Computed values

| Crystal | Case | Theory | Remark | log10 of the uptake rate ratio, surface-oxidized TiN versus SiO<sub>2</sub>, 250 °C | log10 of the uptake rate ratio, surface-oxidized TiN versus SiO<sub>2</sub>, 350 °C |
|---|---|---|---|---|---|
| TiN(111) having a complete layer of O at the next N positions with H on one O in three, as against amorphous SiO<sub>2</sub> with 4.1 OH/nm² | initial uptake of (ethylcyclopentadienyl)(pyrrolyl)ruthenium with no inhibitor, partial pressure of the precursor: 10 Pa | transition-state theory on rev-vdW-DF2//r²SCAN+rVV10 (no better than guessing on published processes) | this method missed its lab check on sticking probabilities; first steps on ideal surfaces, not a film's selectivity; one patch of a glass that a learned potential made; the slab has a lower form; this approach missed its lab check on selectivity; uptake on SiO2 is rough; uptake on oxidised TiN may be too high | -4.1 | -4.2 |